First-principles data

Calculations on Cd4Co (#87) with SevenNet-l3i5 (machine-learned potential) yield a formation energy from the elements of 0.17 eV/atom.
With AM05, we obtain for NaCd2AlS4 (#121) a formation energy from the elements of -0.85 eV/atom.
With hybrid DFT (HSE06), we obtain for MoNi2Al (#194) (remark: doubtful: it includes the strain energy of another functional's geometry) a formation energy from the elements of -0.12 eV/atom.
With DFT-PBEsol, we obtain for Ca6HfSe8 (#225) a formation energy from the elements of -1.89 eV/atom.
Calculations on HfZrO4 (P-421m) with mBEEF (remark: doubtful: it includes the strain energy of another functional's geometry) yield a formation energy from the elements of -3.77 eV/atom.
With optB88-vdW, we obtain for Ti2IrNi3 (#166) (remark: doubtful: it includes the strain energy of another functional's geometry) a formation energy from the elements of -0.47 eV/atom.
Calculations on TaPt5 (#65) with PET-OMat-S (machine-learned potential) yield a formation energy from the elements of -0.56 eV/atom.
Calculations on NaSrP (#216) with DFT (LDA) yield a formation energy from the elements of -0.83 eV/atom.
Calculations on Zn2SO (#6) with DFT (LDA) (remark: doubtful: it includes the strain energy of another functional's geometry) yield a formation energy from the elements of -1.21 eV/atom.
Calculations on SrIrGe2 (#166) with DFT (r2SCAN) yield a formation energy from the elements of -0.58 eV/atom.
Calculations on HfTi2Si6 (C222) with MS2 yield a formation energy from the elements of -0.39 eV/atom.
With DFT (r2SCAN), we obtain for CuGaSeTe (#24) a formation energy from the elements of -0.44 eV/atom.
With DFT (LDA), we obtain for CaMnS2O8 (C2/m) (remark: doubtful: it includes the strain energy of another functional's geometry) a formation energy from the elements of -2.07 eV/atom.
With SCAN, we obtain for YAgAs (P-6m2) (remark: doubtful: it includes the strain energy of another functional's geometry) a formation energy from the elements of -0.82 eV/atom.
With DFT-PBEsol, we obtain for PdIn2 (#225) a formation energy from the elements of -0.41 eV/atom.
With LAK, we obtain for VSiGe (#153) a formation energy from the elements of -0.17 eV/atom.
With DFT (r2SCAN), we obtain for In4GaAlP6 (#156) (remark: doubtful: two programs disagree under PBEsol) a formation energy from the elements of -0.43 eV/atom.
Calculations on Al6NP4As (#156) with DFT-PBEsol yield a formation energy from the elements of -0.51 eV/atom.
With DFT-PBEsol, we obtain for Sr2GaO4 (#139) a formation energy from the elements of -2.29 eV/atom.
Calculations on TiRuAgPt (#47) with DFT-PBEsol yield a formation energy from the elements of -0.31 eV/atom.
With DFT-PBEsol, we obtain for SrCoGa (#129) a formation energy from the elements of -0.23 eV/atom.
With DFT-PBEsol, we obtain for Ag3Cu (#221) a formation energy from the elements of 0.07 eV/atom.
Calculations on BaSrAuAg (#216) with MS2 yield a formation energy from the elements of -0.37 eV/atom.
Calculations on Al2STe2 (#44) with DFT-PBEsol yield a formation energy from the elements of -0.57 eV/atom.
Calculations on Ge3C (R-3m) with hybrid DFT (HSE06) (remark: doubtful: it includes the strain energy of another functional's geometry) yield a formation energy from the elements of 0.59 eV/atom.
With DFT (LDA), we obtain for Zr2S2SeTe (#156) a formation energy from the elements of -1.40 eV/atom.
With hybrid DFT (HSE06), we obtain for Ca2MgNP (#123) a formation energy from the elements of -0.99 eV/atom.
Calculations on K3NaN4F2 (#8) with PET-MAD-S 1.6 (machine-learned potential) yield a formation energy from the elements of -1.26 eV/atom.
Calculations on Mg5ZnTe6 (P-31m) with DFT-PBEsol yield a formation energy from the elements of -0.71 eV/atom.
Calculations on Sc8Si3C3 (C2) with hybrid DFT (HSE06) yield a formation energy from the elements of -0.59 eV/atom.
With DFT (LDA), we obtain for Sc5AlSb6 (R3) (remark: doubtful: it includes the strain energy of another functional's geometry) a formation energy from the elements of -0.58 eV/atom.
Calculations on BaAuSn (#187) with DFT-PBEsol yield a formation energy from the elements of -0.71 eV/atom.